## Ti2CN (space group No. 141), bound O–vacancy pair, with the vacancy on the C site,, 6 Ti adjacent to O, one N relocated from its regular position to one of the C sites, including the cost of creating the vacancy, reference states: gaseous O2 for O, pure C for the removed atom
PBEsol on rescaled r²SCAN geometries results
remark: not checked against measurements
E_sol (no ZPE): -3.74 eV
energy of solution corrected for zero-point vibrations using r2SCAN frequencies: -3.72 eV

## NH3-mediated hydrolytic Ge–Ge scission of GeH(OH)2-GeH3, a cluster model for germanium, in water, 3 additional explicit water molecules, 1 M etchant, associative mechanism
ωB97M-V/C-PCM//B3LYP-D4 results
remark: this method missed its lab check; the change with temperature is unreliable; ωB97M-V's barriers for Ge and SiGe are far above those from measured etch rates
log10 of the per-bond transition state theory rate in s⁻¹ at 80 °C in 1 M etchant: -3.3

## gas-phase dissociative ionization e⁻ + Zr(NMe2)3(OSiH3) → Zr(NMe2)2(OSiH3)⁺ + NMe2 + 2 e⁻
ωB97M-V//ωB97X-D3(BJ) results
remark: not checked against measurements
thermodynamic energy threshold E_thr at 0 K: 9.38 eV

## RuAl (space group Pm-3m), Sc on Al's site
PBEsol on r²SCAN geometries results
remark: not checked against measurements
dissolution energy of Sc with elemental bulk Sc and Al as reference states: 0.32 eV

## interstitial Si near the interface of Si4O5N2 on Si(001), 0.3 Å into the amorphous Si4O5N2 from interface 1, bonded to 1 N + 3 Si at charge +2, bonded to 1 O + 2 Si at charge -2
HSE results
remark: one site in one model; includes a wider rearrangement of the stack; the defect moves or rebonds away from this site; not converged with the cell's size; this method missed its lab check
effective Hubbard correlation energy U of the defect at charge +1: -1.43 eV

## N migration toward the Si-terminated (021) face of ZrSi2 from below, axes c < a < b, the most weakly bound atom of an adsorbed layer of 9.8 N atoms/nm² (6 per cell), with the others left on the surface, from its most stable site up to 2.58 Å deep to that on the surface
rev-vdW-DF2 results
remark: not checked against measurements; the layer reconstructs the surface, and other reconstructions may be lower; metastable, as a structure with one of the layer's atoms under the surface lies lower; not the effective barrier, as the route passes a lower minimum that would trap the atom
saddle-point energy relative to the initial site, ZPE not included: 0.34 eV

## InGaZnO4 (space group P2/m), Li on Zn's site next to Sn on Ga's site, Ga and Zn ordered in rows, charge +1, spin 1/2, about C1 symmetry, nucleus: Ga with 5 O at 1.86 to 2.10 Å, 1.98 Å from the atom with the most spin
PBEsol on HSE06 geometries results
remark: the isotropic part lacks core polarization
isotropic hyperfine parameter a(⁶⁹Ga): -49.5 MHz
b(⁶⁹Ga) (axial hf term, A∥ = a + 2b): -0.75 MHz

## interstitial oxygen close to the interface between Al2O3 and GaN(0001), 0.0 Å into the GaN from interface 2, the N face, (000-1), of GaN against Al2O3, bonded to 3 Ga at charge +2, bonded to 3 Al at charge -2
TASK results
remark: one site in one model; includes a wider rearrangement of the stack; the defect moves or rebonds away from this site; not converged with the cell's size; its depth differs with its charge; the same calculation in HSE06 missed its lab check
effective Hubbard correlation energy U of the defect at charge 0: 0.91 eV

## In-Ga-Zn oxide (amorphous, 4:1:1 metal atomic ratio), O atom (bonded to 4 In; 2.47 Å from the defect) at interstitial H (charge -1; as H on metal; nearest metals Ga at 1.6 Å, In at 2.8 Å, In at 3.1 Å, In at 3.3 Å and Ga at 3.3 Å)
LAK on r²SCAN geometries results
remark: such values missed their lab check; a learned potential made the glass; usually not the lowest form at this charge
oxygen-17 quadrupolar coupling C_Q: 2.84 MHz

## monoclinic Ga2O3, beryllium substituting for gallium neighboring carbon substituting for oxygen (Be_Ga–C_O), charge +1, on the O site with 3 Ga at 1.84 to 1.94 Å and the Ga site with 4 O at 1.84 to 1.87 Å, atom: Be with 2 O at 1.52 to 1.55 Å and 1 C at 1.68 Å, part of the defect
PBEsol ΔSCF on r²SCAN geometries results
remark: such values missed their lab check, which had only other elements
Be 1s XPS chemical shift vs. Be on the Ga site (q = -1): -0.08 eV

## amorphous Al2SiO5 network, reaction Al-O + HBr → Al-Br + H-O of one molecule with one Al-O bond, one representative bond, d(Al–O) = 1.91 Å, forming ∠Al–O–Al = 95° and 164°, attacked Al bound to 6 O, leaving O to 3 Al
r²SCAN+rVV10 results
remark: this method missed its lab check on reaction energies; a learned potential made the glass; other bonds change too; the search is unsure in glasses with a metal; the molecule falls apart with no barrier
product-state energy with the free molecule plus empty glass as the zero of energy (negative = more stable): 1.62 eV

## GaN(0001) with F at three quarters of a monolayer relative to the top Ga layer, ligand transfer F* + Hacac → acac* + HF, which hands acac to a top Ga atom (originally bonded to 3 N and 3 F), cell area 1.40 nm²
r²SCAN+rVV10 results
remark: this method missed its lab check on barriers; a higher saddle may lie on the way; a more strongly bound state lies off this path; other bonds change too; the barrier may be largely the molecule's release from another site; the polar slab has an unscreened field
max_(i<j) (Ej − Ei) along the reaction path, including desorption: 1.40 eV

## the reaction Ru(Me-amd)2(CO)2* → Ru(CH3NC(CH3)NCH2)(Me-amd)(CO)2* + H* on Ru(10-15) precovered with 10.6 B per nm², 1.69 nm² cell, Me-amd: N,N'-dimethylacetamidinate
r²SCAN+rVV10//rev-vdW-DF2 results
remark: the same calculation in rev-vdW-DF2 missed its lab check on clean surfaces' barriers; the surface itself rearranges; a bond is so stretched that an adsorbate may be little more than its pieces; the barrier may be far too high, as the path may not begin at the reactant's lowest pose; the search may have missed a lower arrangement of the layer
activation barrier relative to the adsorbed reactant: 0.73 eV

## Nb_6 cluster on TiN(111) with O at 100% of the next-layer N sites, most favorable adsorption geometry found, cluster unreacted with the surface
RPBE results
remark: the same calculation in r2SCAN+rVV10 missed its lab check; a larger cell may hold a lower, longer shape; an idealized termination
energy per atom to break the cluster up completely into isolated adatoms on the surface: 0.01 eV
ΔE per atom relative to bulk metal: 1.66 eV
Eb = (E_slab + n E_atom − E_cluster/slab)/n: 4.72 eV

## Si(NH2)F2-NHSiH3 cluster model of silicon nitride at the fourth transition state of its aqueous Si-N bond cleavage by H2F3⁻, 3 further explicit waters, etchant at 1 mol/L, associative path; at this point: 3 H transfers
B3LYP-D4/C-PCM results
r(Si–N_leaving): 1.870 angstrom
imaginary-mode frequency νi (magnitude): 955 cm⁻¹

## amorphous indium-zinc oxide (5:1 In:Zn), O atom (bonded to 2 In and 2 Zn at 1.97 to 2.18 Å), melt-quench model no. 5, without defects
r²SCAN with semicore states results
remark: such values missed their lab check; a learned potential made the glass; the sign means little, as η is near 1
oxygen-17 quadrupolar coupling C_Q: -1.45 MHz